First-principles data

[LDA] Sc₂GaN₃ in P2₁/m, no. 11: calculated minimum vertical band gap = 0.737 eV
[GW (G0W0@HSE06)] InGa2BAs4 in Pmm2: calculated minimum vertical band gap = 0.983 eV
[PBEsol] CsLiTeCl6 in P312: calculated minimum vertical band gap = 3.118 eV
[RS-DDH] Ca2CdZnSe4 in Amm2: calculated minimum vertical band gap = 2.980 eV
[RS-DDH] SrLa₂HfO₆ in R3, no. 146: calculated minimum vertical band gap = 6.778 eV
[PBEsol] LiAgSe in Cmme, no. 67, lattice parameters set to LiAgS values: calculated minimum vertical band gap = 1.972 eV
[Hartree-Fock] ordered PbSe₀.₈Te₀.₂ in R3m, no. 160: calculated minimum vertical band gap = 6.638 eV
[HISS] Cu₂CdSnSSe₃ in Cm, no. 8, uniaxial [010] strain of +2%: calculated minimum vertical band gap = 1.293 eV, E_strained − E_unstrained = 2.145 meV/atom, uniaxial normal stress (compression negative) = 1.462 GPa
[DD-r2SCANH] scheelite-type CaWO₄, [001], [110] shear strain component = +2.25%: calculated minimum vertical band gap = 7.024 eV
[rev-vdW-DF2] Cu₂TeBr₆ in R-3, no. 148: calculated minimum vertical band gap = 0.983 eV
[evGW@r2SCAN] SiC in P4₂/mnm, no. 136: calculated minimum vertical band gap = 4.161 eV [lab value: SiC (3C, F-43m): smallest direct gap 6.0 eV (298 K)]
[HISS] KYS₂ in P-3m1, no. 164, lattice parameters set to KBiS₂ values: calculated minimum vertical band gap = 4.681 eV
[HSE06] Zn₂SnSe₄ in I-4, no. 82: calculated minimum vertical band gap = 1.754 eV
[HSE06] rhombohedral perovskite KNbO₃, uniaxial [1-100] strain of +1.5%: calculated minimum vertical band gap = 4.390 eV
[r2SCAN+D3(BJ)-ATM] rutile SnO2 in P42/mnm: calculated minimum vertical band gap = 1.824 eV [lab value: band gap 3.5 eV (rutile)]
[revPBE0] Rb₂TlKH₄ in Cmmm, no. 65, lattice parameters set to CsRb₂KH₄ values: calculated minimum vertical band gap = 3.834 eV